r²SCAN predicts that CsH3P2O6 [P-1] has an average QTAIM charge of Cs of 0.93 e, an average QTAIM charge of H of 0.67 e, an average QTAIM charge of P of 3.04 e and an average QTAIM charge of O of -1.50 e.
r²SCAN predicts that Zn5Rh2Sr [Immm, #71] has an average QTAIM charge of Sr of 1.40 e, an average QTAIM charge of Rh of -1.03 e and an average QTAIM charge of Zn of 0.13 e.